Calculated properties

cubic trifluorosulfonium tetrafluoroborate (I23), element: S | the Bethe-Salpeter equation for an X-ray absorption spectrum (on r2SCAN's bands) | Bethe–Salpeter S 1s photoabsorption cross section at the lowest-energy peak: 1.48 Mb